We ran transition-state theory on rev-vdW-DF2//r2SCAN+rVV10 on the reaction O-[C3H9Si]* + Ru(EtCp)2 → O-Ru(EtCp)* + [C3H9Si]EtCp (Ru(EtCp)2 = bis(ethylcyclopentadienyl)ruthenium) at a full inhibitor layer of (dimethylamino)trimethylsilane (bound by SiMe3(NMe2) + H* → SiC3H9* + C2H7N; 3.4 per nm²) on a-TiO2 (4.1 OH/nm²) (1.46 nm² cell, gas at 10 Pa) (remark: not checked against measurements; a higher saddle may lie on the way; one patch of a glass that a learned potential made; with estimated vibrations) and found that its Arrhenius activation energy of the reaction from the adsorbed state at 250 °C is 4.08 eV, its log10 of the surface reaction rate constant relative to the adsorbed state, k in s⁻¹, T = 250 °C is -26.6, its log10 of the backward rate constant (s⁻¹) at 250 °C is 4.3 and its decadic logarithm of the reaction probability per incident molecule at 250 °C is -39.6.